formula & symmetry & functional & remark & energy of mixing ΔE$_{mix}$ (reference states: BiSCl and BiSeCl, both in space group Pnma) [meV/atom] \\
\hline
Bi$_4$Cl$_4$S$_3$Se & Pm & vdW-DF-C09 & doubtful: the cell and its end members may not have kept one structure & 5.127 \\